First-principles data

O2 at the mono-H-terminated Ge(111) surface, one H per topmost Ge (molecular adsorption, coverage 0.80 nm⁻²) was studied in ωB97M-V//r2SCAN+rVV10 (remark: not checked against measurements; at best metastable, as a reacted form is lower in r2SCAN+rVV10), where its E_ads (negative for stable adsorption) equals -0.08 eV.